Calculated properties

Calculations on Mg on Ga's site next to a vacancy of Ga in wurtzite GaN in P63mc (charge -1, spin 3/2, about C1 symmetry, nucleus: Ga with 4 N at 1.93 to 1.95 Å, 3.85 Å from the atom with the most spin) with r2SCAN on HSE06 geometries yield a ⁶⁹Ga quadrupole coupling constant of 10.4 MHz and a Voronoi spin population of the atom of -0.005 electrons.